Computed values

[r²SCAN+rVV10] MFM capacitor at V = 0 (film: Pca21 Hf₀.₅Zr₀.₅O₂ (001), both electrodes: W (110)), 8 cation planes thick, ordered alloy, bcc W strained to fit the film, abrupt single-domain model, polarization counted from cubic fluorite, with 1/2 O added and 1/2 H added for each outermost cation at its top interface, polarized toward the top interface, at the interface that the polarization points toward (remark: not checked against measurements): areal density of contacts from the film's Zr to the electrode's W = 13.9 per nm², shortest length of contacts from the film's Zr to the electrode's W = 2.93 Å, mean length of contacts from the film's Zr to the electrode's W = 3.40 Å, areal density of contacts from the film's Hf to the electrode's W = 12.6 per nm², shortest length of contacts from the film's Hf to the electrode's W = 2.99 Å, mean length of contacts from the film's Hf to the electrode's W = 3.35 Å
[r²SCAN+rVV10] a shorted capacitor of polar (Pca21) Hf0.5Zr0.5O2 (111) between N-ended WN(0001) electrodes, 6 cation planes thick, ordered alloy, NiAs-type WN strained to fit the film, abrupt single-domain model, polarization counted from cubic fluorite, at the interface that the polarization points away from (remark: not checked against measurements; an electrode reconstructed): areal density of contacts from the film's Zr to the electrode's W = 2.2 per nm², shortest length of contacts from the film's Zr to the electrode's W = 3.92 Å, mean length of contacts from the film's Zr to the electrode's W = 3.92 Å